Simulation summary

Within RPBE on r2SCAN geometries, a substitutional zinc impurity at the aluminum site ($\mathrm{Zn_{Al}}$) in Ni$_2$Al$_3$ (P-3m1) (lowest-energy inequivalent site) (remark: not checked against measurements) is found to have a solution energy (against bulk Zn and bulk Al) of 0.77 eV.
Within r²SCAN, Pd on Ru's site in Ru2Al3 (I4/mmm) (rich limits set by the pure elements or spontaneous vacancies, ignoring other compounds) (remark: not checked against measurements) is found to have a solution energy (Ru-rich, Pd from bulk Pd) of -0.31 eV and a solution energy (Al-rich, Pd from bulk Pd) of -2.23 eV.